{"formula": "SnTaTi₂", "sg": "P4₂/mmc", "xc": "TM", "computed band gap [eV]": 0.0}
{"formula": "Ba2NiPtS6", "sg": "P3m1", "xc": "HSE06 hybrid DFT", "remark": "doubtful", "computed band gap [eV]": 0.7}